Simulation summary

titanium magnesium nitride (Ti3MgN2) in P6_3/mmc, #194 by SG4 => DOS within ~0.4 eV of EF 0.531 states/eV per atom
BiHS2 in C2/m, #12 by rVV10 => crystal density 4.752 g/cm3, average distance from each atom to its closest neighbor 2.063 Å, unit-cell edge length a 16.44 Å, unit cell dimension b 4.137 Å, c lattice constant 5.638 Å, β angle of the conventional unit cell 92.30 degrees
W5TiAl2 intermetallic in P-4m2, #115 by mBEEF => DOS within ~0.2 eV of EF 0.456 states/eV per atom
Ba2AuAlO4 in P4/mmm by rMGGAC => calculated min. direct gap 2.347 eV
MgHfIrIn intermetallic in F-43m, #216 by DFT-HSE06 (remark: without LO-TO splitting) => top zone-centre optical mode 293 cm⁻¹
ruthenium tetroxide in I-42m, #121, under 6 GPa by PET-MAD-S 1.6+D3(BJ) (machine-learned potential) => frequency of the lowest Γ-point optical mode (negative values denote imaginary frequencies) 156.7 cm⁻¹
SnPb3F4Br4 in Cm, +1.6% uniaxial strain along [010] by evGW0@r2SCAN => calculated min. direct gap 3.884 eV
InZnGa6 in P4/mmm by r2SCAN+D3(BJ) => DOS within ~0.2 eV of EF 0.318 states/eV per atom
Pt3Ag2Cu in P-3m1, +1% uniaxial strain along [11-20] by EAM (force field) => volume 14.6 Å³ per atom
Ga5InP5Sb in P3m1, #156, biaxially strained by +1.2% in the (0001) plane by optB88-vdW => ΔE vs. the undeformed cell 3.266 meV/atom, mean in-plane normal stress in the tension-positive convention 1.696 GPa
In3Al2P4Sb in R3m by DFT-r2SCAN (remark: doubtful) => lattice thermal conductivity in the c direction at 300 K 22.69 W m⁻¹ K⁻¹
B4P2AsSb in Amm2 by GFN1-xTB (tight binding) (remark: without LO-TO splitting) => top zone-centre optical mode 757 cm⁻¹
AlGa3N3P in Cm by DFT-PBEsol => DOS within ~0.4 eV of EF 0.038 states/eV per atom, Γ-point frequency of the computational cell's topmost phonon branch 598.7 cm⁻¹, Ga4N3P–Al4N3P mixing energy (Cm endmembers as reference) -3.489 meV/atom
zirconium platinum oxide (ZrPtO4) in I4_1md, #109, with the lattice vectors of TiPtO4 by SevenNet-l3i5 (machine-learned potential) => frequency of the lowest Γ-point optical mode (negative values denote imaginary frequencies) -146.2 cm⁻¹
NbRh2 intermetallic in P6_3/mmc, #194 by SevenNet-0 (machine-learned potential) => incompressibility 227 GPa
copper indium carbide (Cu3InC) in Pm-3m, #221, with the lattice vectors of Ni3InC by DFT-PBEsol => calculated energy band gap 0.00 eV